{"formula": "gas-phase reaction WF5Br → WF5 + Br", "xc": "ωB97M(2)//PBE0-D3(BJ)", "ΔH_diss(298 K) of the bond [kJ mol⁻¹]": 253.0}